Simulation summary

compound & space group & system & functional & remark & energy of substitution [eV] \\
\hline
Ga₅AuTe₈ & C2, No. 5 & Br_Te (site 2 of 4), sublattice concentration 1/16 & PET-MAD-S 1.6+D3(BJ) (machine-learned potential) & - & -0.51 \\
iron digermanide & I4/mcm, No. 140 & Ni_Fe, sublattice concentration 1/8 & PBEsol & - & -0.08 \\
CuPt₄Se₈ & R3̄m, No. 166 & P_Se (3-fold site), sublattice concentration 1/16 & BLYP & doubtful: it includes the strain energy of another functional's geometry & 0.49 \\
Ir₃Ca₅O₁₂ & P6̄2m, No. 189 & Cl_O (4-fold site), sublattice concentration 1/24 & LDA & doubtful: it includes the strain energy of another functional's geometry & 1.73 \\